According to PBE, HfGeO4 (hafnium germanate) (Cmmm) has a formation energy from the elements of -2.5 eV per atom. At the SevenNet-0 (machine-learned potential) level, ordered Si0.5Ge0.5 (Imm2) shows a V/N of 22 Å³ per atom. At the SevenNet-l3i5 (machine-learned potential) level, wurtzite gallium(III) antimonide (P63mc) (+2.4% uniaxial strain along [11-20]) shows a V/N of 30 Å³ per atom. According to GLLB-SC, BaSrTi2O6 (P4/mmm) has a CBM effective mass of 0.79 m0. According to r²SCAN+D3(BJ)-ATM, w-boron nitride (P63mc) (+1.6% biaxial strain in the (10-10) plane) has a lowest zone-centre optic mode frequency (negative when imaginary) of 482.5 1/cm and a one-third of the trace of the high-frequency dielectric tensor of 4.494. Experimentally, unstrained BN (zincblende, F-43m) has an electronic permittivity of 4.5. According to PET-OMAD-S (machine-learned potential), MoSi2-type Al2Os has a V/N of 14 Å³ per atom. According to PBE, ZrSeTe (P-6m2) has a D(E) averaged from about 0.2 eV below to about 0.2 eV above EF of 0.419 states/eV per atom. At the HSE06 level, CuZn2InSe4 (I-42m) (at 1 GPa) shows a calculated minimum direct band gap of 1.350 eV. At the PBE level, Cd2EuSb2 (P-3m1) (at 6 GPa) shows a V/N of 27 Å³ per atom. At the PBE+U level, AlNiLiF6 (P321) shows a largest single-site spin moment (m_max) of 1.850 μB. At the LDA level, Co2Fe3V3 (P-4m2) (+1% biaxial strain in the (001) plane, other dimensions held) shows a total magnetic moment per atom of 1.0 μ_B/atom. According to optB88-vdW, ordered TiSi0.75Ge0.25 (Pmmm) has a D(E) averaged from about 0.4 eV below to about 0.4 eV above EF of 0.597 states/eV per atom.